{"formula": "MoP", "sg": "P-6m2", "case": "suspended (10-10)-oriented film, 0.84 nm in thickness,, 6 atomic layers thick, inequivalent surfaces, P termination on top, current in the [1-210] direction at 300 K", "xc": "PBEsol on rescaled r2SCAN geometries", "remark": "not checked against measurements", "width-normalized ballistic conductance at ΔE_F = -0.2 eV [G₀/nm]": 7.32, "width-normalized ballistic conductance at ΔE_F = -0.1 eV [G₀/nm]": 7.64, "width-normalized ballistic conductance at ΔE_F = +0.1 eV [G₀/nm]": 8.28, "width-normalized ballistic conductance at ΔE_F = +0.2 eV [G₀/nm]": 7.15}
{"formula": "C_N substitutional defect in the TiN(001)/m-ZrO2(010)/TiN(001) heterostructure with 5.5 O/nm² in excess", "case": "electrode surface layer at interface 1, local coordination 5×Ti, areal concentration 9.2×10¹³ cm⁻²", "xc": "hybrid DFT (HSE06)", "remark": "one site in one model; only its sign was checked against measurements", "ΔΦ_B,n (> 0 when the effective work function increases) [eV]": 0.07}
{"formula": "electron-attachment-induced fragmentation of vapor-phase GeFCl into GeCl⁻ and neutral F", "xc": "B2GP-PLYP-D3(BJ)//ωB97X-D3(BJ)", "remark": "not checked against measurements", "minimum energy thermochemically required for the reaction at 0 K [eV]": 4.18}
{"formula": "MoSi2", "sg": "I4/mmm", "case": "Ta on Si's site", "xc": "RPBE + defect scattering theory", "remark": "not checked against measurements; only the initial slope, as a whole at.% may add far less; may not be converged with the cell's size", "Δρ_0,avg/c in the dilute limit [μΩ cm per at.%]": 28.0}
{"formula": "gas-phase dissociative ionization e⁻ + TiCpBr → TiBr⁺ + Cp + 2 e⁻", "xc": "B2GP-PLYP-D3(BJ)//ωB97X-D3(BJ)", "remark": "not checked against measurements", "minimum energy thermochemically required for the reaction at 0 K [eV]": 11.67}
{"formula": "freestanding (111)-oriented ZrO2 thin film 10 cation layers thick, cut from the ferroelectric orthorhombic Pca2_1 phase", "case": "polarized along c, with F⁻ adsorbates on the positive surface and fluorine substituted for oxygen on the negative, each at a coverage of 1 per 46 Å²", "xc": "r2SCAN on r2SCAN+rVV10 geometries", "remark": "not checked against measurements", "specific surface energy (mean of both faces, relative to the crystal and free HF and H2O at 0 K) [J m⁻²]": 0.78, "formation energy relative to bulk monoclinic P21/c and gas-phase HF and H2O at 0 K [meV per cation]": 161.4, "energy of the parent bulk crystal relative to the bulk monoclinic (P21/c) phase [meV per cation]": 50.0, "reaction energy per pair of surface charges added to the bare film, consuming HF and releasing H2O (negative = favorable) [eV]": -4.043, "vacuum level on the side the polarization points toward minus that on the opposite side [eV]": 0.41}
{"formula": "sinoite (Si2N2O)", "case": "O vacancy next to a N-on-O antisite (V_O–N_O), charge +2, spin 1/2, about Cs symmetry, nucleus: Si with 1 O at 1.62 Å and 3 N at 1.71 to 1.73 Å, 3.88 Å from the atom with the most spin, mean of 2 alike", "xc": "hybrid DFT (HSE06)", "∫(ρ↑ − ρ↓) dV over the atom's Voronoi cell [electrons]": 0.000}
{"formula": "the reaction Al(N(CH3)2)(Me-amd)* → Al(Me-amd)* + N(CH3)2* on Al/Ir-terminated IrAl(110)", "case": "Me-amd: N,N'-dimethylacetamidinate", "xc": "optB88-vdW//rev-vdW-DF2", "remark": "this method puts whole depositions too far uphill", "Δ_rE for separately adsorbed species [eV]": 0.51}
{"formula": "S in place of Ru at the RuAl(110) / 3C-SiC(111) (Si-terminated) coincidence interface", "case": "interfacial solute density of one atom per 1.64 nm², 13:20 surface cells in coincidence at 16.1°, SiC side strained by 0.8% and -1.3%", "xc": "DFT (r2SCAN)", "remark": "this method missed its lab check; an idealized interface, with no sites tried inside the SiC; the host has moments that may be an artifact; includes a transfer of charge that parted faces wouldn't have", "Δ(2γ_int) per solute atom in the Rice-Wang model, solute on the SiC fracture surface (negative = embrittling) [eV]": -2.32, "ΔW_sep/A, solute on the SiC fracture surface [J m⁻²]": -0.23}
{"formula": "Ru", "sg": "P63/mmc", "case": "adsorbed atomic Cl on the (0001) surface, unreconstructed, with the B step (close-packed, with a triangular microfacet), on the vicinal (01-19) surface with terraces 10.5 Å wide on average, between A and B steps in turn, one Cl per 8.1 Å of step, with Cl at the step, in an fcc hollow, bonded to 2 Ru of the step's edge and 1 Ru of the terrace", "xc": "DFT-PBEsol", "remark": "converged only to about 0.04 eV", "WF shift vs. the pristine surface [eV]": -0.02}
{"formula": "wurtzite GaN", "sg": "P6_3mc", "case": "substitutional Ti on the Ga site (Ti_Ga), charge 0, spin 1/2, about Cs symmetry, nucleus: Ga with 4 N at 1.94 to 1.95 Å, 3.2 Å from the atom with the most spin, mean of 2 alike", "xc": "hybrid DFT (HSE06)", "remark": "the isotropic part lacks core polarization", "⁶⁹Ga isotropic hyperfine coupling [MHz]": 51.9, "b(⁶⁹Ga) (axial hf term, A∥ = a + 2b) [MHz]": 2.05}
{"formula": "Ge (Fd-3m) with Te on 3.12% of the Ge sites (1.4×10²¹ cm⁻³)", "case": "periodic array of neutral dopants, at the undoped r2SCAN lattice, no spin-orbit coupling, conduction band edge taken at L", "xc": "HSE06 on r2SCAN geometries", "remark": "this method missed its lab check; the sampled k-points may miss some valleys", "increase in the absorption threshold energy on adding the same number of electrons to the undoped host in jellium [eV]": 0.685, "electron optical mass in the jellium-doped pure host at equal carrier density [m_0]": 0.240, "unscreened Drude plasma energy with the dopants replaced by jellium at the same free-electron density [eV]": 3.97}
{"formula": "polar Pca2₁ phase of ZrO2 with 6.25 cat.% Sc and compensating vacancies on 1.56% of O sites", "case": "(111)-oriented film at 0% epitaxial strain, biaxial, one Zr30Sc2O63 special quasirandom structure, uniform switching in which polar layers become spacers and vice versa", "xc": "DFT (r2SCAN)", "remark": "the same calculation in r2SCAN+rVV10 missed its lab check; real films switch at far lower fields", "intrinsic coercive field from max. dE/dP along the path, forward switching [MV/cm]": 8.5, "E_c,int from the path's maximum slope, backward direction [MV/cm]": 6.9}
{"formula": "PH3 adsorbed on CsCl-type RuSi(110) with Ru/Si termination", "xc": "rev-vdW-DF2", "remark": "some starts fell apart, so it may be short-lived", "shortest P–Ru bond length between adsorbate and surface [angstrom]": 2.31, "intra-adsorbate P–H bond length [angstrom]": 1.42}
{"formula": "the gas-phase dissociation GaH2F → GaHF + H", "xc": "ωB97M-V//ωB97X-D3(BJ)", "remark": "not checked against measurements", "bond strength (BDE, 0 K) [eV]": 3.32}
{"formula": "(10-11)[1-210] symmetrical tilt boundary in hexagonal close-packed rhenium", "xc": "r2SCAN + Landauer transport", "remark": "this method missed its lab check; may not be converged", "resistance-area product [fΩ m²]": 0.633, "R̄ [%]": 43.4, "area-normalised Landauer conductance, G/A [×10¹⁵ S/m²]": 0.6851}
{"formula": "clean GaP(001)-2×4 with mixed dimers", "case": "reaction InCH3(g) → InCH3* (adsorption of a growth species), 2.36 nm² cell", "xc": "r2SCAN+rVV10", "remark": "a bond of the slab itself opens", "change in the cell's outward dipole (with the molecule adsorbed, from the slab before adsorption) [e Å]": 0.13}
{"formula": "WBr4/t-WSi2(112) (Si-terminated)", "xc": "optB88-vdW//rev-vdW-DF2", "remark": "the same calculation in rev-vdW-DF2 missed its lab check; the surface itself rearranges", "adsorption energy ΔE_ads (exothermic negative) [eV]": -3.21, "formation energy relative to W(s), HBr(g) and H2(g) [eV]": -3.66}
{"formula": "InGaZnO4 in a low-density amorphous state at 5.53 g/cm³", "case": "Zn atom (bonded to 5 O; 3.82 Å from the defect) at interstitial H (charge +1; as a hydroxyl; nearest metals Zn at 2.4 Å, Ga at 2.6 Å, Ga at 2.6 Å, In at 3.1 Å and Zn at 3.2 Å)", "xc": "DFT (r2SCAN)", "remark": "such values missed their lab check; a learned potential made the glass", "⁶⁷Zn C_Q [MHz]": -20.4, "electric field gradient asymmetry parameter": 0.39}
{"formula": "bare Si(100), with buckled dimers (p(2×2))", "case": "N atom (bonded to 2 C and Al) of intact adsorbed Al(NMe2)3, coverage 0.85 per nm²", "xc": "PBEsol ΔSCF on r2SCAN+rVV10 geometries", "remark": "its lab check passed, but had no case like this", "N 1s binding energy (referenced to the vacuum level of the adsorbate-free surface, calibrated to one measured line) [eV]": 403.43}
{"formula": "aqueous [VF3(OH)(H2O)2] complex", "case": "distorted octahedron, spin multiplicity 2", "xc": "B3LYP-D4/C-PCM with no outer waters", "shortest V–F bond distance [angstrom]": 1.787, "longest V–F bond length [angstrom]": 1.806, "r(V-OH) [angstrom]": 1.800, "shortest V–O(water) distance [angstrom]": 2.154, "longest V–water bond distance [angstrom]": 2.220}
{"formula": "gas-phase reaction V(O)Me3 → V(O)Me2 + Me", "xc": "a collision-limit estimate on PBE0-D3(BJ)", "remark": "not checked against measurements", "upper bound on log10(k∞/s⁻¹) at 200 °C": -6.9, "upper bound on log10(k∞/s⁻¹) at 300 °C": -2.5, "upper bound on log10(k∞/s⁻¹) at 400 °C": 0.6}
{"formula": "4H-SiC", "case": "substitutional Pb on the C site (Pb_C), 4H, C h-site, charge state 0, defect density 1e20 cm-3, isotropic average", "xc": "r2SCAN + T-matrix and Boltzmann transport", "remark": "this method missed its lab check", "drop in κ_lat at T = 300 K [%]": 71, "added lattice thermal resistivity Δ(1/κ_L) at 300 K [m K/kW]": 5.9}
{"formula": "adsorbate-free NiO(100)", "case": "reaction Ni* + Hacac(g) → Ni(acac)* + H* (on O) at a top Ni atom (originally bonded to 5 O), simulation cell with a 1.38 nm² cross-section parallel to the surface", "xc": "r2SCAN+rVV10", "remark": "not checked against measurements", "reaction energy for uptake of the ligand [eV]": -1.37}
{"formula": "O adatom on the bare α-MoO3(010) surface", "case": "θ = 0.77 nm⁻²", "xc": "HSE06-D3//r2SCAN+rVV10", "remark": "not checked against measurements", "adsorbate binding energy E_b (more negative = stronger binding) [eV]": -1.78, "E_ads (vs. ½ O2) [eV]": 0.93}
{"formula": "AlCl3 + HN(CH3)2 → Al(N(CH3)2)Cl2 + HCl (protonolysis, gas phase)", "xc": "collision-limit rate theory on PBE0-D3(BJ)//ωB97X-D3(BJ)", "remark": "the same calculation in ωB97M-V missed its lab check on rates; no saddle was found, and the real rate may be far lower; the pair may be trapped as a complex", "log10 of an upper limit on the rate constant (cm³ molecule⁻¹ s⁻¹) at 100 °C in the high-pressure limit": -17.7, "log10 of an upper limit on the rate constant (cm³ molecule⁻¹ s⁻¹) at 200 °C in the high-pressure limit": -16.1, "log10 of an upper limit on the rate constant (cm³ molecule⁻¹ s⁻¹) at 300 °C in the high-pressure limit": -15.1, "log10 of an upper limit on the rate constant (cm³ molecule⁻¹ s⁻¹) at 400 °C in the high-pressure limit": -14.3}
{"formula": "AlN (wurtzite), Ca content 16.7% and Zr content 16.7% of cation sites", "case": "zero stress, one Al32Ca8Zr8N48 special quasirandom structure (SQS)", "xc": "DFT (LDA)", "longitudinal acoustic velocity along c (open circuit) [km/s]": 8.02}
{"formula": "gaseous SbOF3", "case": "name: trifluorooxoantimony", "xc": "binary-encounter-Bethe (BEB) theory on Hartree-Fock orbitals with an ωB97M-V threshold", "remark": "not checked against measurements", "peak total electron-impact ionisation cross-section [Å²]": 7.18, "electron energy at the peak of the ionisation cross section [eV]": 108}
{"formula": "anatase TiO2 with 1 Te for Ti in 8 formula units", "case": "stress-free, space group Cm, the ideal anatase cell's axes a ≤ b", "xc": "r2SCAN+rVV10", "remark": "this method missed its lab check; functionals disagree on whether it's polar; the cell is polar, so this may be a frozen ferroelectric's response", "soft phonon frequency for polarization along a [cm⁻¹]": 241, "polar soft-mode frequency ω_SM along b [cm⁻¹]": 223, "soft TO mode frequency for E ∥ c [cm⁻¹]": 262, "fractional soft-mode contribution to ε_ion along a": 0.54, "soft-mode fraction of the ionic dielectric tensor component ε_ion,bb": 0.24, "fractional soft-mode contribution to ε_ion along c": 0.10}
{"formula": "AlBr2* → AlBr* + Br* on Mo(111)", "xc": "harmonic transition-state theory on RPBE//rev-vdW-DF2", "log10(k_1/s⁻¹), forward step, T = 200 °C": 11.7, "log10(k_1/s⁻¹), forward step, T = 300 °C": 11.8, "log10(k_1/s⁻¹), forward step, T = 400 °C": 11.9, "log10 of the reverse rate constant in s⁻¹ at 300 °C, per site at unit coverages": 8.1}
{"formula": "Na atom dissolved interstitially in amorphous Ta75Si25", "case": "seeded in the largest open-volume sites and relaxed, site-averaged", "xc": "RPBE on r2SCAN geometries", "remark": "not checked against measurements; a learned potential made the glass", "incorporation energy with respect to bulk Na [eV]": 4.11}
{"formula": "reaction WFCl4(g) + e⁻ → WCl4⁺(g) + F(g) + 2e⁻", "xc": "B2GP-PLYP-D3(BJ)//ωB97X-D3(BJ)", "remark": "not checked against measurements", "minimum energy thermochemically required for the reaction at 0 K [eV]": 12.32}